First-principles data

According to DFT-PBEsol, the (010) surface of Fe2Ni3Al5 (C2/m) (5.9 Å film) (remark: doubtful) has a work function Φ of 4.86 eV. According to PBEsol+D3(BJ), the (110) surface of rutile GeO2 (P42/mnm) (6.3 Å film) has an E_vac − E_VBM of 8.01 eV.